DFT results

PBEsol on HSE06 geometries run on Si-I, Pt interstitial defect, charge +1, spin 1/2, about C2h symmetry, nucleus: Si with 4 Si at 2.32 to 2.36 Å, 2.32 Å from the atom with the most spin, mean of 2 alike (remark: probably depends on the cell's size) finished: ∫(ρ↑ − ρ↓) dV over the atom's Voronoi cell = 0.008 electrons